{"formula": "Sc3Ni8Sn", "sg": "R3m", "xc": "r2SCAN", "mean Sc Bader volume [Å³]": 10.5, "mean Ni Bader volume [Å³]": 13.8, "mean Sn Bader volume [Å³]": 18.8}
{"formula": "Rh2IrSe6", "sg": "C2/m", "xc": "r2SCAN", "mean Rh Bader volume [Å³]": 15.7, "mean Ir Bader volume [Å³]": 17.6, "mean Se Bader volume [Å³]": 20.8}
{"formula": "tetragonal Y2ZrAlN", "sg": "#123", "xc": "r2SCAN", "mean Y Bader volume [Å³]": 16.4, "mean Zr Bader volume [Å³]": 19.7, "mean Al Bader volume [Å³]": 34.5, "mean N Bader volume [Å³]": 14.1}
{"formula": "LaPdIn", "sg": "Pnma", "xc": "r2SCAN", "mean La Bader volume [Å³]": 23.2, "mean Pd Bader volume [Å³]": 25.3, "mean In Bader volume [Å³]": 23.9}
{"formula": "orthorhombic RbAs", "sg": "#19", "xc": "r2SCAN+rVV10", "mean Rb Bader volume [Å³]": 30.1, "mean As Bader volume [Å³]": 37.5}
{"formula": "trigonal MgCdSnCl6", "sg": "#163", "xc": "r2SCAN+rVV10", "mean Mg Bader volume [Å³]": 5.5, "mean Cd Bader volume [Å³]": 15.7, "mean Sn Bader volume [Å³]": 22.5, "mean Cl Bader volume [Å³]": 30.5}
{"formula": "monoclinic Zr2NiRh", "sg": "#11", "xc": "r2SCAN", "mean Zr Bader volume [Å³]": 14.3, "mean Ni Bader volume [Å³]": 18.0, "mean Rh Bader volume [Å³]": 22.9}
{"formula": "monoclinic Ba3Ag2Si2", "sg": "#12", "xc": "r2SCAN", "mean Ba Bader volume [Å³]": 30.2, "mean Ag Bader volume [Å³]": 29.9, "mean Si Bader volume [Å³]": 35.0}
{"formula": "orthorhombic CsTaS3", "sg": "#62", "xc": "r2SCAN+rVV10", "mean Cs Bader volume [Å³]": 36.5, "mean Ta Bader volume [Å³]": 12.8, "mean S Bader volume [Å³]": 31.6}
{"formula": "triclinic Ag4NiF7", "sg": "#2", "xc": "r2SCAN+U", "mean Ag Bader volume [Å³]": 17.1, "mean Ni Bader volume [Å³]": 8.2, "mean F Bader volume [Å³]": 12.0}
{"formula": "monoclinic RbSbP2S6", "sg": "#4", "xc": "r2SCAN+rVV10", "mean Rb Bader volume [Å³]": 27.2, "mean Sb Bader volume [Å³]": 22.1, "mean P Bader volume [Å³]": 11.0, "mean S Bader volume [Å³]": 30.4}
{"formula": "TaCrRh6", "sg": "P4/mmm", "xc": "r2SCAN", "mean Ta Bader volume [Å³]": 11.9, "mean Cr Bader volume [Å³]": 9.8, "mean Rh Bader volume [Å³]": 15.1}
{"formula": "Na2Sb(SO4)F3", "sg": "Cmce", "xc": "r2SCAN", "mean Na Bader volume [Å³]": 8.6, "mean Sb Bader volume [Å³]": 17.8, "mean S Bader volume [Å³]": 3.5, "mean O Bader volume [Å³]": 15.8, "mean F Bader volume [Å³]": 15.6}
{"formula": "triclinic K2PbSi4O10", "sg": "#2", "xc": "r2SCAN", "mean K Bader volume [Å³]": 19.9, "mean Pb Bader volume [Å³]": 26.6, "mean Si Bader volume [Å³]": 2.8, "mean O Bader volume [Å³]": 17.8}
{"formula": "Nb2WSe6", "sg": "C2/m", "xc": "r2SCAN+rVV10", "mean Nb Bader volume [Å³]": 12.9, "mean W Bader volume [Å³]": 15.3, "mean Se Bader volume [Å³]": 26.1}
{"formula": "monoclinic Cu2HgSnTeSe3", "sg": "#8", "xc": "r2SCAN+rVV10", "mean Cu Bader volume [Å³]": 15.8, "mean Hg Bader volume [Å³]": 26.9, "mean Sn Bader volume [Å³]": 23.2, "mean Te Bader volume [Å³]": 35.4, "mean Se Bader volume [Å³]": 29.2}
{"formula": "orthorhombic SrGa", "sg": "#63", "xc": "r2SCAN", "mean Sr Bader volume [Å³]": 23.8, "mean Ga Bader volume [Å³]": 39.0}
{"formula": "tetragonal V2Fe4GeSi", "sg": "#123", "xc": "r2SCAN", "mean V Bader volume [Å³]": 9.4, "mean Fe Bader volume [Å³]": 11.6, "mean Ge Bader volume [Å³]": 14.0, "mean Si Bader volume [Å³]": 12.9}
{"formula": "cubic NiMn2S4", "sg": "#227", "xc": "r2SCAN", "mean Ni Bader volume [Å³]": 12.7, "mean Mn Bader volume [Å³]": 9.6, "mean S Bader volume [Å³]": 21.5}
{"formula": "Y4GeTe2S", "sg": "P2/m", "xc": "r2SCAN+rVV10", "mean Y Bader volume [Å³]": 16.4, "mean Ge Bader volume [Å³]": 34.4, "mean Te Bader volume [Å³]": 39.6, "mean S Bader volume [Å³]": 29.2}
{"formula": "GdMnB4", "sg": "Pbam", "xc": "r2SCAN", "mean Gd Bader volume [Å³]": 14.0, "mean Mn Bader volume [Å³]": 9.7, "mean B Bader volume [Å³]": 8.8}
{"formula": "BaFe(PO4)2", "sg": "C2/m", "xc": "r2SCAN+U", "mean Ba Bader volume [Å³]": 24.9, "mean Fe Bader volume [Å³]": 7.0, "mean P Bader volume [Å³]": 2.8, "mean O Bader volume [Å³]": 15.3}
{"formula": "tetragonal CaMg2Al2", "sg": "#139", "xc": "r2SCAN", "mean Ca Bader volume [Å³]": 16.2, "mean Mg Bader volume [Å³]": 9.0, "mean Al Bader volume [Å³]": 43.2}
{"formula": "hexagonal GdRh3Si2", "sg": "#191", "xc": "r2SCAN", "mean Gd Bader volume [Å³]": 17.0, "mean Rh Bader volume [Å³]": 18.5, "mean Si Bader volume [Å³]": 11.7}